DFT results

formula	space group	system	functional	result
BLaMn2Si2	P4/mmm	Al_{Si}, 1 in 8	r2SCAN+rVV10	density of electronic states g(E) within roughly 0.4 eV on either side of the Fermi level 0.346 states/eV per atom; spin polarization around the Fermi energy -7.52 %; net magnetic moment of the simulation cell (spin only) 21.37 Bohr magnetons; largest local magnetic moment (spin contribution) 2.865 Bohr magnetons
intermetallic PdAu12Ag3	P4/mmm	V_{Ag}^0 (site 1 of 2), 32-atom cell	r2SCAN+SOC	density of electronic states g(E) within roughly 0.4 eV on either side of the Fermi level 0.313 states/eV per atom
NiAuBi3	P21/m	-	DFT-PBEsol	density of electronic states g(E) within roughly 0.4 eV on either side of the Fermi level 0.447 states/eV per atom; Voigt–Reuss–Hill shear modulus 18.32 GPa; VRH-averaged elastic modulus E 49.98 GPa; Voigt-Reuss-Hill Poisson ratio ν_VRH 0.364; vL (polycrystal) 2.651 km/s; shear sound speed (polycrystalline) 1.226 km/s
W2VMoS2Te5Se	P1	-	r2SCAN+D3(BJ)	density of electronic states g(E) within roughly 0.4 eV on either side of the Fermi level 0.392 states/eV per atom; excess enthalpy over a mechanical mixture of Cm W2Mo2S2Te5Se and Cm W2V2S2Te5Se 5.300 meV per atom